{"formula": "a shorted capacitor of wurtzite Al0.67Sc0.33N (0001) between Pt(111) electrodes", "case": "8 cation planes thick, ordered alloy with zigzag chains of the rarer cation, fcc Pt strained to fit the film, abrupt single-domain model, with 1/3 N added for each outermost cation at its top interface, polarized toward the top interface", "xc": "RPBE on r2SCAN+rVV10 geometries", "remark": "not checked against measurements", "out-of-plane internal field E_int in the film (positive if parallel to the polarization) [MV/cm]": 1.9}
{"formula": "shorted metal-ferroelectric-metal structure of Pca2_1 Hf₀.₅Zr₀.₅O₂(001) with W(110) as top and bottom electrodes", "case": "8 cation planes thick, ordered alloy, bcc W strained to fit the film, abrupt single-domain model, polarization counted from cubic fluorite, with 1 O removed for each outermost cation at its top interface, polarized away from the top interface", "xc": "TASK on r2SCAN+rVV10 geometries", "remark": "not checked against measurements", "out-of-plane internal field E_int in the film (positive if parallel to the polarization) [MV/cm]": 2.7}